* BaPbSn$_{2}$O$_{6}$ [I$\bar{4}$2m, No. 121], (001) biaxial strain, ε = +3%: GGA-PBE electron effective mass 0.51 m_e
* B$_{2}$PN, ultrathin sheet, uniaxial ε = +1.6% along the shortest lattice translation: GGA-PBEsol (remark: doubtful: the differences between the cells may be largely numerical noise or rounding) electron effective mass 0.55 m_e
* SnPtS4, sheet: GGA-PBEsol electron effective mass 0.50 m_e
* Sr$_{2}$ScNbO$_{6}$ [P4/mmm, No. 123]: LDA electron effective mass 0.41 m_e